First-principles data

- O vacancy near the interface of SiO2 on the ±c polar faces of 4H-SiC, 2.5 Å deep in a-SiO2 on C-face 4H-SiC (000-1), interface 2, 2 Si neighbours: TASK (remark: one site in one model; a metastable level in HSE06; the same calculation in HSE06 missed its lab check) +2/+1 CTL referenced to the 4H-SiC VBM 0.53 eV
- near-interface O vacancy in Al2O3/4H-SiC(0001), 0.5 Å into the amorphous Al2O3 from interface 2, the C face, (000-1), of 4H-SiC against Al2O3, at a site bonded to 1 Al + 1 C: DFT (r2SCAN) (remark: one site in one model; not converged with the cell's size; the same calculation in HSE06 missed its lab check) 0/-2 CTL referenced to the 4H-SiC VBM 1.02 eV